First-principles data

At the transition-state theory on rev-vdW-DF2//r2SCAN+rVV10 level, the reaction OH* + FC6H4NH2 → C6H5FN* + H2O on non-crystalline SiO2 with 4.1 surface OH groups per square nanometer (1.45 nm² cell, gas at 10 Pa) (remark: not checked against measurements; one patch of a glass that a learned potential made; the slab has a lower form) shows an E_a for desorption of the gaseous product (Arrhenius, 250 °C) of 0.37 eV and a log10(k_des/s⁻¹) of the gaseous product at 250 °C of 12.3.